Simulation summary

W2Mo2S2Te5Se [Cm], +1.5% biaxial strain in the (001) plane | rev-vdW-DF2 | me* 0.67 m₀
Ag₇Cu [I4/mmm] | HSE06 | elastic modulus C44 47.34 GPa | Poisson's ratio from the Hill-averaged bulk and shear moduli 0.338 | polycrystalline P-wave velocity 3.681 km/s | aggregate shear-wave velocity VS 1.822 km/s | Debye temperature from elastic constants 236.5 K